Simulation summary

According to WC, rhombohedral ordered Sc0.5In0.5N (No. 166) has a ΔHf of -1.1 eV/atom.

According to SCAN, rhombohedral K3NaCrCl6 (No. 166) (remark: doubtful: it includes the strain energy of another functional's geometry) has a ΔHf of -1.9 eV/atom.